Calculated properties

CaMg2Sb2 (space group P-3m1), -1.5% biaxial strain in the (0001) plane
functional: MS2
total energy per atom referenced to zero strain: 3.982 meV atom⁻¹
average of the two in-plane principal stresses (tension taken as positive): -1.554 GPa

Hf2Zr3Se10 (space group C2/m), +1.5% uniaxial strain along [010], other dimensions held
functional: PBE
total energy per atom referenced to zero strain: 2.343 meV atom⁻¹
σ (uniaxial, tension positive): 2.286 GPa

Al4N3P (space group Pm, #6), +1.5% (001) biaxial strain
functional: PBE
total energy per atom referenced to zero strain: 4.884 meV atom⁻¹
average of the two in-plane principal stresses (tension taken as positive): 4.103 GPa

iridium palladium silicide (IrPd3Si4) (space group Pm, #6), -1.5% uniaxial deformation along [001]
functional: MACE-MPA-0 (machine-learned potential)
total energy per atom referenced to zero strain: 1.373 meV atom⁻¹
σ (uniaxial, tension positive): -1.976 GPa

gallium aluminum arsenide (GaAl2As3) (space group I-4m2, #119), -2% (001) biaxial strain
functional: GFN1-xTB (tight binding)
total energy per atom referenced to zero strain: 4.724 meV atom⁻¹
average of the two in-plane principal stresses (tension taken as positive): -1.738 GPa

HfZr2TiO8 (space group C222), -0.8% uniaxial strain along [001]
functional: PBEsol
total energy per atom referenced to zero strain: 0.339 meV atom⁻¹
σ (uniaxial, tension positive): -0.993 GPa

potassium sodium titanium oxide (KNaTiO3) (space group C2/c, #15), +3% uniaxial deformation along [010]
functional: PBEsol
total energy per atom referenced to zero strain: 2.994 meV atom⁻¹
σ (uniaxial, tension positive): 2.362 GPa

chromium iron aluminum germanide (CrFeAl2Ge2) (space group P-4m2, #115), +3% (100) biaxial strain
functional: PET-OMat-S (machine-learned potential)
total energy per atom referenced to zero strain: 18.23 meV atom⁻¹
average of the two in-plane principal stresses (tension taken as positive): 5.898 GPa

niobium tungsten oxide (Nb3WO8) (space group C2/m, #12), -0.75% uniaxial deformation along [010]
functional: SevenNet-0 (machine-learned potential)
remark: doubtful: it relaxed to a cell whose proportions differ from the given one's by over 8%
total energy per atom referenced to zero strain: 0.257 meV atom⁻¹
σ (uniaxial, tension positive): -0.850 GPa

CsMnCl3 (cesium manganese chloride) (space group R-3m, #166), -1.5% uniaxial deformation along [1-100]
functional: PET-OMat-S (machine-learned potential)
remark: not the ground state
total energy per atom referenced to zero strain: 0.555 meV atom⁻¹
σ (uniaxial, tension positive): -0.413 GPa

Mo-Ru compound MoRu (space group P-6m2, #187), +1.6% (0001) biaxial strain
functional: PET-MAD-S 1.6 (machine-learned potential)
total energy per atom referenced to zero strain: 6.649 meV atom⁻¹
average of the two in-plane principal stresses (tension taken as positive): 4.850 GPa

ordered In0.8Ga0.2Sb (space group Cm, #8), -2.4% (001) biaxial strain
functional: SevenNet-l3i5 (machine-learned potential)
total energy per atom referenced to zero strain: 6.473 meV atom⁻¹
average of the two in-plane principal stresses (tension taken as positive): -1.234 GPa